First-principles data

When a slab model of the antipolar orthorhombic Pbca HfO2 (100) surface (free-standing, 6 cation layers) (indexed on a 10.0 × 5.2 × 5.0 Å cell, at -3% biaxial strain, bare) is calculated with r2SCAN+rVV10 (remark: not checked against measurements; it may have no barrier to the lower form; only metastable), the separation of cation layers 1 and 2 (layer 1 outermost, mean of the two faces) is 2.637 Å, the separation of cation layers 2 and 3 (layer 1 outermost, mean of the two faces) is 2.732 Å and the separation of cation layers 3 and 4 (layer 1 outermost, mean of the two faces) is 2.384 Å.